First-principles data

compound  symmetry  theory  remark  result
W3MoO12  P4/mmm  DFT (LDA)  doubtful: it includes the strain energy of another functional's geometry  formation energy -2.41 eV per atom
ordered Ge0.5Si0.5O2  Cmmm, no. 65  GW (G₀W₀@PBE)  -  computed smallest direct gap 5.543 eV